DFT results

Within ωB97X-D3(BJ), gaseous PH(NEt2)2⁺ (doublet, cation of: bis(diethylamino)phosphine) is found to have a lowest Hirshfeld spin population on one diethylamido ligand of 0.07 and a highest Hirshfeld spin population on one diethylamido ligand of 0.45.